Computed values

Task: estimate the PBE0 result for Sc on Hf's site next to Ti on Hf's site in HfO2 (space group Pca21) (remark: the host may rearrange around Sc_Hf–Ti_Hf(+2); the host may rearrange around Sc_Hf(+1)).
Answer: complex binding energy (isolated defects minus complex) for Sc_{Hf}^{+} + Ti_{Hf}^{+} → (Sc_{Hf}–Ti_{Hf})^{2+} 0.08 eV